Computed values

the gas-phase dissociative ionization e⁻ + AlMe2(SH) → AlMe(SH) + CH3⁺ + 2 e⁻ / PBE0-D3(BJ)//ωB97X-D3(BJ) (remark: not checked against measurements) / thermochemical threshold energy at 0 K: 13.35 eV
reaction GeH3Cl(g) + e⁻ → GeH3(g) + Cl⁻(g) / CCSD(T)//ωB97X-D3(BJ) (remark: not checked against measurements) / thermochemical threshold energy at 0 K: 0.55 eV
the gas-phase dissociative electron attachment e⁻ + CoH2F → CoH2 + F⁻ / B2GP-PLYP-D3(BJ)//ωB97X-D3(BJ) (remark: not checked against measurements; a ground state's spin is unsure; a species has a lower, rearranged form) / thermochemical threshold energy at 0 K: -0.01 eV
gas-phase dissociative ionization e⁻ + ZnMe(NEtMe) → Zn(NEtMe)⁺ + CH3 + 2 e⁻ / B2GP-PLYP-D3(BJ)//ωB97X-D3(BJ) (remark: not checked against measurements) / thermochemical threshold energy at 0 K: 10.36 eV
gas-phase ion-pair dissociation e⁻ + YCl3 → YCl2⁺ + Cl⁻ + e⁻ / PBE0-D3(BJ)//ωB97X-D3(BJ) (remark: not checked against measurements) / thermochemical threshold energy at 0 K: 8.29 eV
the gas-phase dissociative ionization e⁻ + MnF4 → MnF3 + F⁺ + 2 e⁻ / CCSD(T)//ωB97X-D3(BJ) (remark: not checked against measurements; some of this molecule's thresholds have a large triples correction) / thermochemical threshold energy at 0 K: 19.66 eV
the gas-phase dissociative ionization e⁻ + Mo(iPrCp)2H → Mo(iPrCp)2⁺ + H + 2 e⁻ / r²SCAN-D4//ωB97X-D3(BJ) (remark: not checked against measurements) / thermochemical threshold energy at 0 K: 8.24 eV
gas-phase dissociative electron attachment e⁻ + SiHMeCl2 → SiHCl2 + CH3⁻ / ωB97M-V//ωB97X-D3(BJ) (remark: not checked against measurements) / thermochemical threshold energy at 0 K: 3.96 eV
F-loss channel forming OsOF2⁻ in DEA to gaseous OsOF3 / PBE0-D3(BJ)//ωB97X-D3(BJ) (remark: not checked against measurements) / thermochemical threshold energy at 0 K: 1.31 eV
dissociative ionization of gaseous Rh(SiH3)(CO)4 to Rh(SiH3)(CO)3⁺ + CO + 2e⁻ by electron impact / B2GP-PLYP-D3(BJ)//ωB97X-D3(BJ) (remark: not checked against measurements) / thermochemical threshold energy at 0 K: 9.34 eV
the gas-phase dissociative ionization e⁻ + Re(OH)2 → Re(OH)⁺ + OH + 2 e⁻ / r²SCAN-D4//ωB97X-D3(BJ) (remark: not checked against measurements; includes a large, rough spin-orbit shift; a ground state's spin is unsure) / thermochemical threshold energy at 0 K: 12.14 eV
gas-phase dissociative electron attachment e⁻ + MoMeF5 → MoF5⁻ + CH3 / CCSD(T)//ωB97X-D3(BJ) (remark: not checked against measurements; some of this molecule's thresholds have a large triples correction) / thermochemical threshold energy at 0 K: -2.28 eV
the gas-phase dissociative ionization e⁻ + SCl2 → SCl⁺ + Cl + 2 e⁻ / CCSD(T)//ωB97X-D3(BJ) (remark: not checked against measurements) / thermochemical threshold energy at 0 K: 12.11 eV
gas-phase electron-impact dissociative ionization e + SeOF2 → SeOF⁺ + F + 2e / PBE0-D3(BJ)//ωB97X-D3(BJ) (remark: not checked against measurements) / thermochemical threshold energy at 0 K: 13.59 eV
gas-phase dissociative ionization e⁻ + GaHMe2 → GaMe2⁺ + H + 2 e⁻ / r²SCAN-D4//ωB97X-D3(BJ) (remark: not checked against measurements) / thermochemical threshold energy at 0 K: 9.32 eV
the gas-phase dissociative ionization e⁻ + ScHEt2 → ScHEt⁺ + C2H5 + 2 e⁻ / PBE0-D3(BJ)//ωB97X-D3(BJ) (remark: not checked against measurements) / thermochemical threshold energy at 0 K: 8.63 eV
the gas-phase dissociative ionization e⁻ + Ru(allyl)2 → Ru(allyl)⁺ + allyl + 2 e⁻ / r²SCAN-D4//ωB97X-D3(BJ) (remark: not checked against measurements; a ground state's spin is unsure) / thermochemical threshold energy at 0 K: 9.67 eV
the gas-phase ion-pair formation e⁻ + BF(OH) → BF⁺ + OH⁻ + e⁻ / CCSD(T)//ωB97X-D3(BJ) (remark: not checked against measurements) / thermochemical threshold energy at 0 K: 13.24 eV
reaction RhF(OH)(g) + e⁻ → Rh(OH)(g) + F⁻(g) / ωB97M-V//ωB97X-D3(BJ) (remark: not checked against measurements) / thermochemical threshold energy at 0 K: 0.98 eV
the gas-phase dissociative ionization e⁻ + Y(tBu)Cl2 → Y(tBu)Cl + Cl⁺ + 2 e⁻ / B2GP-PLYP-D3(BJ)//ωB97X-D3(BJ) (remark: not checked against measurements) / thermochemical threshold energy at 0 K: 18.28 eV
reaction (CF3)2CO(g) + e⁻ → CF3C(O)CF2(g) + F⁻(g), parent molecule: hexafluoroacetone / PBE0-D3(BJ)//ωB97X-D3(BJ) (remark: not checked against measurements) / thermochemical threshold energy at 0 K: 1.27 eV
the gas-phase dissociative electron attachment e⁻ + MoI3 → MoI2 + I⁻ / PBE0-D3(BJ)//ωB97X-D3(BJ) (remark: not checked against measurements) / thermochemical threshold energy at 0 K: -0.36 eV
the gas-phase dissociative ionization e⁻ + SiH2Et → SiHEt⁺ + H + 2 e⁻ / PBE0-D3(BJ)//ωB97X-D3(BJ) (remark: not checked against measurements) / thermochemical threshold energy at 0 K: 10.81 eV
the gas-phase dissociative ionization e⁻ + HfCl(NMe2) → HfCl⁺ + NMe2 + 2 e⁻ / B2GP-PLYP-D3(BJ)//ωB97X-D3(BJ) (remark: not checked against measurements; the spin-orbit correction may lower a closed shell slightly too much) / thermochemical threshold energy at 0 K: 11.22 eV